{"formula": "a-InGaZnO4 at a low density of 4.75 g/cm³", "case": "O atom (bonded to 2 In and 2 Ga at 1.88 to 2.39 Å), pristine structure from quench run 7", "xc": "LAK on r2SCAN geometries", "remark": "such values missed their lab check; a learned potential made the glass", "oxygen-17 quadrupolar coupling C_Q [MHz]": 3.37}